Simulation summary

| crystal | theory | bond dissociation enthalpy, ΔH_298 [kJ mol⁻¹] | Gibbs energy change on reaction at 298 K and 1 bar [kJ mol⁻¹] | Gibbs energy change on reaction at 500 K and 1 bar [kJ mol⁻¹] | Gibbs energy change on reaction at 700 K and 1 bar [kJ mol⁻¹] |
|---|---|---|---|---|---|
| gas-phase reaction TaF4(OEt) → TaF3(OEt) + F | ωB97M-V//PBE0-D3(BJ) | 580.7 | 540 | 511 | 482 |